Rb2TlCO3F (P2_1/m) / r²SCAN (remark: doubtful: the cell and its end members may not have kept one structure) / enthalpy of mixing ΔH_mix from the P63/m end members Tl3CO3F and Rb3CO3F -16.58 meV/atom
RbTl2CO3F (P2_1/m) / GGA-PBEsol (remark: doubtful: the cell and its end members may not have kept one structure) / enthalpy of mixing ΔH_mix from the P63/m end members Tl3CO3F and Rb3CO3F -13.82 meV/atom